DFT results

crystal  space group  method  remark  result
SrZrSe3  Pnma  HSE06 + SOC  -  undoped Seebeck coefficient (a, 300 K) 640 μV/K; undoped Seebeck coefficient (b, 300 K) -206 μV/K
LaAuSb2  No. 129  HSE06 + SOC  -  undoped Seebeck coefficient (300 K) -12 μV/K; undoped Seebeck coefficient (600 K) -21 μV/K; undoped Seebeck coefficient (900 K) -25 μV/K
hexagonal Ge2Sb2Te5  P-3m1  HSE06 + SOC  -  undoped Seebeck coefficient (600 K) 111 μV/K; undoped Seebeck coefficient (900 K) 72 μV/K
Sr5Si2N6  No. 15  r²SCAN + SOC  -  undoped Seebeck coefficient (900 K) -709 μV/K
W3MoSe4S4  No. 156  r²SCAN + SOC  The undoped crystal's own electrons and holes change the coefficient by 10 μV/K or more up to 10¹⁹ per cm³ at 900 K, and the second set's often at heavier doping and lower temperature too. Those values hang on the gap, and on giving electrons and holes the same relaxation time. r2SCAN usually makes a gap too narrow. HSE06 gives these bands a gap of 0.95 eV  undoped Seebeck coefficient (c, 600 K) 462 μV/K
BaP8  No. 2  HSE06 + SOC  -  undoped Seebeck coefficient (second, 900 K) -94 μV/K
Sr2Zn2O2TeS  P3m1  HSE06 + SOC  -  undoped Seebeck coefficient (a, 600 K) -14 μV/K; undoped Seebeck coefficient (c, 600 K) -1220 μV/K
Rb2Au3Tl  No. 51  HSE06 + SOC  -  undoped Seebeck coefficient (a, 300 K) 9 μV/K
Cd5TeS4  No. 160  r²SCAN + SOC  The undoped crystal's own electrons and holes change the coefficient by 10 μV/K or more up to 10¹⁹ per cm³ at 300 K, up to 10¹⁹ at 600 K and up to 10²⁰ at 900 K, and the second set's often at heavier doping and lower temperature too. Those values, of which some even have their sign reversed, hang on the gap, and on giving electrons and holes the same relaxation time. r2SCAN can close a real gap. HSE06 gives these bands a gap of 0.31 eV  undoped Seebeck coefficient (a, 600 K) -5 μV/K
Ag2ZnIn2S5  No. 8  HSE06 + SOC  -  undoped Seebeck coefficient (600 K) -656 μV/K
InTe (indium(II) telluride)  No. 160  r²SCAN + SOC  The undoped crystal's own electrons and holes change the coefficient by 10 μV/K or more up to 10¹⁸ per cm³ at 900 K, and the second set's often at heavier doping and lower temperature too. Those values hang on the gap, and on giving electrons and holes the same relaxation time. r2SCAN usually makes a gap too narrow. HSE06 gives these bands a gap of 0.90 eV  undoped Seebeck coefficient (a, 300 K) -584 μV/K; undoped Seebeck coefficient (c, 300 K) 553 μV/K
C8H16Au2N8Zn  C2/m  r²SCAN + SOC  -  undoped Seebeck coefficient (900 K) 9 μV/K
Sr2ZnSbP  P21/m  r²SCAN + SOC  The undoped crystal's own electrons and holes change the coefficient by 10 μV/K or more up to 10¹⁸ per cm³ at 900 K, and the second set's often at heavier doping and lower temperature too. Those values hang on the gap, and on giving electrons and holes the same relaxation time. r2SCAN usually makes a gap too narrow. HSE06 gives these bands a gap of 0.97 eV  undoped Seebeck coefficient (second, 600 K) -150 μV/K; undoped Seebeck coefficient (second, 900 K) -59 μV/K; undoped Seebeck coefficient (third, 600 K) 80 μV/K; undoped Seebeck coefficient (third, 900 K) 23 μV/K
YWC2  No. 62  HSE06 + SOC  -  undoped Seebeck coefficient (a, 300 K) 3 μV/K; undoped Seebeck coefficient (a, 600 K) 7 μV/K; undoped Seebeck coefficient (a, 900 K) 10 μV/K
AgAsS  Pnma  HSE06 + SOC  -  undoped Seebeck coefficient (b, 300 K) -130 μV/K
GeNb2O6  No. 9  r²SCAN + SOC  -  undoped Seebeck coefficient (best conducting, 900 K) 419 μV/K; undoped Seebeck coefficient (second, 900 K) -719 μV/K; undoped Seebeck coefficient (third, 900 K) 448 μV/K
Ca2Mg2CuP3  No. 194  r²SCAN + SOC  The undoped crystal's own electrons and holes change the coefficient by 10 μV/K or more up to 10¹⁹ per cm³ at 900 K, and the second set's often at heavier doping and lower temperature too. Those values hang on the gap, and on giving electrons and holes the same relaxation time. r2SCAN usually makes a gap too narrow. HSE06 gives these bands a gap of 1.15 eV  undoped Seebeck coefficient (900 K) 5 μV/K
WTe2 (tungsten(IV) telluride)  No. 187  r²SCAN + SOC  The undoped crystal's own electrons and holes change the coefficient by 10 μV/K or more up to 10¹⁹ per cm³ at 900 K, and the second set's often at heavier doping and lower temperature too. Those values hang on the gap, and on giving electrons and holes the same relaxation time. r2SCAN usually makes a gap too narrow. HSE06 gives these bands a gap of 0.97 eV  undoped Seebeck coefficient (c, 600 K) -732 μV/K; undoped Seebeck coefficient (c, 900 K) -563 μV/K
Sr2AgSbO6  No. 14  r²SCAN + SOC  The undoped crystal's own electrons and holes change the coefficient by 10 μV/K or more up to 10¹⁸ per cm³ at 900 K, and the second set's often at heavier doping and lower temperature too. Those values hang on the gap, and on giving electrons and holes the same relaxation time. r2SCAN usually makes a gap too narrow  undoped Seebeck coefficient (900 K) -237 μV/K
Sn5Se7  No. 12  HSE06 + SOC  -  undoped Seebeck coefficient (300 K) -6 μV/K; undoped Seebeck coefficient (600 K) 2 μV/K; undoped Seebeck coefficient (900 K) 8 μV/K
K3BAs2  C2/c  HSE06 + SOC  -  undoped Seebeck coefficient (900 K) -577 μV/K
CsLaZnTe3  No. 63  HSE06 + SOC  -  undoped Seebeck coefficient (900 K) -307 μV/K
Sc2Rh5GaB2  P4/mbm  r²SCAN + SOC  The undoped crystal's own electrons and holes change the coefficient by 10 μV/K or more up to 10²¹ per cm³ at 300 K, up to 10²¹ at 600 K and up to 10²¹ at 900 K, and the second set's often at heavier doping and lower temperature too. Those values hang on the overlap, and on giving electrons and holes the same relaxation time. r2SCAN can close a real gap  undoped Seebeck coefficient (a, 300 K) 38 μV/K
Sr2CaBN3  No. 123  HSE06 + SOC  -  undoped Seebeck coefficient (a, 900 K) -39 μV/K